Computed values

Crystal	System	Method	Remark	Result
bulk BAs (F-43m) in which Se substitutes for 6.25% of the As (N_Se = 2.3×10²¹ cm⁻³)	non-SOC calculation, ordered array of neutral impurities, host at its undoped r2SCAN lattice constants	HSE06 on r²SCAN geometries	not checked against measurements	E$_V$(doped) − E$_V$(undoped) with the host cores aligned -0.143 eV; VBM spectral weight 99 %; Se contribution to the valence band maximum 2.8 %; doping-induced conduction band edge shift (aligned at the host cores) -0.200 eV; spectral weight P$_{Km}$(k) of the conduction band edge state 97 %; Se contribution to the conduction band minimum 7.0 %
bulk BP (F-43m) in which Be substitutes for 3.12% of the B (N_Be = 1.3×10²¹ cm⁻³)	non-SOC calculation, ordered array of neutral impurities, host at its undoped r2SCAN lattice constants	LAK on r²SCAN geometries	not checked against measurements	E$_V$(doped) − E$_V$(undoped) with the host cores aligned 0.171 eV; VBM spectral weight 94 %; Be contribution to the valence band maximum 3.1 %; doping-induced conduction band edge shift (aligned at the host cores) 0.094 eV; spectral weight P$_{Km}$(k) of the conduction band edge state 98 %; Be contribution to the conduction band minimum 0.7 %
heavily doped AlSb (F-43m) with 3.12% substitution of Al by Cd ([Cd] = 5.4×10²⁰ cm⁻³)	ordered neutral dopants, r2SCAN+rVV10 lattice parameters of the pristine host, spin-orbit coupling neglected	r2SCAN meta-GGA	not checked against measurements	E$_V$(doped) − E$_V$(undoped) with the host cores aligned 0.106 eV; VBM spectral weight 91 %; Cd contribution to the valence band maximum 2.5 %; doping-induced conduction band edge shift (aligned at the host cores) 0.047 eV; spectral weight P$_{Km}$(k) of the conduction band edge state 98 %; Cd contribution to the conduction band minimum 0.8 %
BP (F-43m) with Si on 1.56% of the P sites (6.7×10²⁰ cm⁻³)	periodic array of neutral dopants, at the undoped r2SCAN lattice, no spin-orbit coupling	LAK on r²SCAN geometries	not checked against measurements	E$_V$(doped) − E$_V$(undoped) with the host cores aligned 0.114 eV; VBM spectral weight 93 %; Si contribution to the valence band maximum 2.8 %; doping-induced conduction band edge shift (aligned at the host cores) 0.037 eV; spectral weight P$_{Km}$(k) of the conduction band edge state 99 %; Si contribution to the conduction band minimum 0.4 %
bulk GaAs (F-43m) in which Y substitutes for 6.25% of the Ga (N_Y = 1.4×10²¹ cm⁻³)	non-SOC calculation, ordered array of neutral impurities, host at its undoped r2SCAN lattice constants	TASK on r²SCAN geometries	not checked against measurements	E$_V$(doped) − E$_V$(undoped) with the host cores aligned -0.111 eV; VBM spectral weight 95 %; Y contribution to the valence band maximum 6.0 %; doping-induced conduction band edge shift (aligned at the host cores) 0.104 eV; spectral weight P$_{Km}$(k) of the conduction band edge state 84 %; Y contribution to the conduction band minimum 0.2 %